## zinc scandium gallium oxide ZnScGaO4 (space group R3m, #160)
r2SCAN+rVV10 results
shear modulus: 68 GPa
Young's modulus: 182 GPa

## silver gallium tin selenide AgGaSnSe4 (space group I-4, #82)
r2SCAN+rVV10 results
lattice thermal conductivity in its best direction at 300 K by the Boltzmann equation in r2SCAN: 2.23 W/(m K)

## Cu2InAlO4 (space group P-3m1)
HSE06 results
computed least direct gap: 3.38 eV
computed band gap with spin-orbit coupling: 2.11 eV

## ruthenium iron silicide Ru2FeSi (space group Fm-3m, #225)
r2SCAN, from the optical spectrum results
plasma energy of the free electrons: 4.65 eV

## cadmium indium oxide Cd2In2O5 (space group R3m, #160)
r2SCAN results
bulk modulus: 137 GPa

## cadmium beryllium telluride Cd4BeTe5 (space group I-4, #82)
B3LYP results
remark: without LO-TO splitting
highest zone-center phonon frequency: 372 cm-1

## lanthanum tin telluride La4SnTe3 (space group P2/c, #13)
r2SCAN results
resistivity at 300 K of a square wire 8 nm wide in r2SCAN: 61.0 μΩ cm

## chalcopyrite ZnGeP2
evGW0 results
computed band gap: 2.08 eV
observed: band gap = 2.1 eV (single crystal, 300 K)

## MgZr4N5 (space group R-3m)
r2SCAN results
least plasma energy over polarisations: 1.98 eV
ratio of the second-greatest to the greatest of the three principal plasma energies: 1
share of sunlight that a flat surface absorbs: 28 %
transmittance of daylight through a film 10 nm thick: 83 %
plasmonic quality −ε1/ε2 at 633 nm: 4.42
reflectance at 633 nm: 89 %

## Ho-Ga compound HoGa (space group Cmcm, #63), gap: HSE06, wavelength: 210, period: 100, width: 30, height: 150
r2SCAN, with independent particles results
film's refractive index n at 210 nm: 1.73
film's extinction coefficient k at 210 nm: 2.45

## NiRhB (space group Pnma), (110) surface, no spin
r2SCAN results
surface energy: 2.39 J/m2

## Sr2CuAs2O8 (space group C2/m, #12)
r2SCAN+U results
free path beyond which half of the heat is carried at 300 K by the Boltzmann equation in r2SCAN+U: 7.3 nm
share of the heat-carrying phonons' scattering that is by four-phonon collisions at 300 K by the Boltzmann equation in r2SCAN+U: 20.0 %

## weberite-type Ca2Sb2O7
DD-r2SCANH with spin-orbit coupling results
excess of the least direct gap over the band gap by DD-r2SCANH: 0.30 eV

## Na-Au-In compound NaAuIn2 (space group Cmcm, #63)
r2SCAN results
phonon-limited resistivity at 300 K: 18.4 μΩ cm

## yttrium gold telluride Y2AuTe (space group Cmcm, #63)
r2SCAN results
bulk modulus: 72 GPa

## lithium indium tin oxide LiInSnO4 (space group Imma, #74)
HSE06 results
computed band gap: 3.93 eV